Calculated properties

At the r²SCAN level, Ge$_{Si}$ in Si (defect charge of 0) (remark: such values missed their lab check; one k-point can split like atoms by about 0.3 eV; the frozen core may make Si's shifts 10 to 20% too large) shows an initial-state E$_B$(defective) − E$_B$(pristine) for Si 2p, averaged over 4 atoms 2.4 Å from the defect center of 0.05 eV and an initial-state E$_B$(defective) − E$_B$(pristine) for Si 2p, averaged over 11 atoms 3.9 Å from the defect center of -0.01 eV.